Computed values

F interstitial near the amorphous HfO$_2$/amorphous InGaZn$_4$O$_7$ interface, 0.4 Å into the amorphous InGaZn4O7 from interface 2, bonded to 2 Hf at charge +1, bonded to 1 Hf at charge -1 by hybrid DFT (HSE06) (remark: one site in one model; a metastable level; the glass itself may hold the carrier; includes a wider rearrangement of the stack; the defect moves or rebonds away from this site; not converged with the cell's size; its depth differs with its charge; this method missed its lab check) -> 0/-1 CTL referenced to the VBM of amorphous InGaZn$_4$O$_7$ 0.91 eV, trap level (0/-1) below E$_C$ of a-InGaZn$_4$O$_7$ 1.57 eV, 0/-1 CTL referenced to the VBM of amorphous HfO$_2$ 0.93 eV, trap level (0/-1) below E$_C$ of a-HfO$_2$ 4.63 eV
cubic gallium phosphide, complex of a tellurium atom occupying a phosphorus lattice site and a phosphorus vacancy, charge 0 by DFT (r2SCAN) -> average Bader charge of 2 P atoms 4.0 Å from the defect center -0.79 e, Bader atomic charge at a single Ga site (distance to defect centre: 4.3 Å) 0.76 e, average Bader charge of 3 P atoms 5.0 Å from the defect center -0.79 e, Bader atomic charge at a single P site (distance to defect centre: 5.4 Å) -0.79 e, Bader atomic charge at a single Ga site (distance to defect centre: 5.6 Å) 0.79 e
Si vacancy (V_Si) near the Al$_2$O$_3$/4H-SiC(0001) interface, 0.8 Å into the 4H-SiC from interface 1, the Si face, (0001), of 4H-SiC against Al2O3, at a site bonded to 3 C + 1 O by DFT (r2SCAN) (remark: one site in one model; the defect moves or rebonds away from this site; includes a wider rearrangement of the stack; not converged with the cell's size; the same calculation in HSE06 missed its lab check) -> spacing of the (q/q−1) and (q+1/q) charge transition levels, U_eff = ε(q/q−1) − ε(q+1/q), at q = -3 0.70 eV
pristine GaN(10$\bar{1}$0), surface Ga atom (bonded to 3 N, and to Cl of the adsorbate; 0.1 Å below the adsorbate-free surface's top heavy atom; Ga-N 1.82 to 1.94 Å, Ga-adsorbate Cl 2.31 Å; one of 2 alike) beside intact adsorbed Si2Cl6, coverage 1.01 per nm² by PBEsol ΔSCF on r²SCAN+rVV10 geometries (remark: its lab check passed, but had no case like this; partly dissociated, with a bond stretched by over 18%; its calibration, in a metal, may not carry over; at best metastable, as a reacted form is lower) -> Ga 2p3/2 binding energy (referenced to the vacuum level of the adsorbate-free surface, calibrated to one measured line) 1121.72 eV
Ru(0001) covered by a quarter monolayer of hcp-hollow O in a (2×2) structure, band of the Al-C stretch of CH3 bonded to Al (mixed with the rock of CH3 bonded to Al; one mode per cell) at the reacting site after the step AlMe3 → AlMe2* + Me*, 1.0 nm² cell by rev-vdW-DF2 (remark: the product may have lower forms) -> average interatomic distance in the bonds that stretch 1.956 Å
bilayer of PtSSe (Se-Pt-S from the bottom) on PtSSe (S-Pt-Se from the bottom) in AbC AbC stacking, sites lettered from the bottom, anions in capitals by rev-vdW-DF2 (remark: not checked against measurements) -> rigid-layer shear (C) mode frequency 21.1 cm⁻¹, layer-breathing mode (LBM) frequency for rigid layers 22.7 cm⁻¹
gaseous FeI3, name: iron triiodide by binary-encounter-Bethe (BEB) theory on G0W0 levels//ωB97X-D3(BJ) (remark: not checked against measurements) -> total electron ionization cross section at 10 eV 0.134 Å², total electron ionization cross section at 12 eV 2.14 Å², total electron ionization cross section at 15 eV 5.84 Å², total electron ionization cross section at 20 eV 10.6 Å², total electron ionization cross section at 30 eV 16.1 Å², total electron ionization cross section at 50 eV 19.3 Å²
bare a-InGaZnO$_4$, etch step *InCl + HCl(g) → *InCl-Cl + H (on 1 O) (HCl splitting its H-Cl bond; once the site has reacted with 1 HCl), at a site with one In that starts bonded to O at 1.96, O at 2.01, O at 2.13 and O at 2.22 Å, 1.16 nm² cell by r²SCAN+rVV10 (remark: one patch of a glass that a learned potential made; the reference surface relaxed to a lower form; the saddle may be that of another motion; the site starts with other ligands than the equation's; so low a frequency is only rough) -> ν$_{imag}$(TS) (lower bound) 196 cm⁻¹
amorphous indium-gallium oxide (1:5 In:Ga), Ga atom (bonded to 5 O; 3.78 Å from the defect) at an O vacancy holding one H (charge +1; as H on metal; the missing O was bonded to 1 In and 2 Ga; nearest metals Ga at 1.7 Å, In at 2.1 Å, Ga at 2.3 Å, Ga at 3.2 Å and Ga at 3.4 Å) by LAK on r²SCAN geometries (remark: such values missed their lab check; a learned potential made the glass) -> NQCC C_Q for Ga-71 14.4 MHz
silicon carbide in F$\bar{4}$3m, missing carbon atom in the carbon-terminated core of the 30° Shockley partial, Burgers vector 1/6⟨112⟩, line along ⟨110⟩, glide plane (111), core structure: glide set, with its core atoms paired along the line, one defect per 12.3 Å of line by dielectric-dependent r²SCAN hybrid on r²SCAN geometries (remark: the same calculation in r2SCAN missed its lab check in Si) -> defect–dislocation interaction energy at E$_F$ = E$_g$/2 above the VBM, attraction counted as positive, charge +1 at the core and +2 in bulk 2.72 eV
reaction Ir(C2H4)2(acac)* + O* → Ir(CH3C(O)CC(CH3)O)(C2H4)2* + OH* on Ir(211) precovered with 7.7 O per nm², 1.82 nm² cell, acac: acetylacetonate by r²SCAN+rVV10//rev-vdW-DF2 (remark: the same calculation in rev-vdW-DF2 missed its lab check on clean surfaces' barriers; the barrier may be too high, as the path starts above the reactants' lowest state) -> ΔE‡ from the separately adsorbed reactants 2.32 eV
amorphous SiO$_2$ surface with 4.1 OH groups per nm², band of the O-H stretch of hydrogen-bonded OH bonded to Si (the lower in wavenumber of 2 such; one mode per cell) at the reacting site after the step O-H* + O-Ru(C5H5)* → (O)2Ru* + CpH (earlier: RuCp2 binds at O-H and loses Cp as CpH), 1.5 nm² cell by DFT-PBEsol (remark: one small patch, and a learned potential made the glass; the product may have lower forms) -> average interatomic distance in the bonds that stretch 0.997 Å